Simulation summary

Formula; Symmetry; System; Theory; Result
Co₂PtNiAlSi; I2₁2₁2₁; -; r²SCAN; formation energy -0.2 eV per atom
SrPd2In; P63/mmc; +1% uniaxial strain along [11-20]; PET-OMat-S (machine-learned potential); lowest optical phonon at the zone centre (negative if imaginary) 37.50 cm⁻¹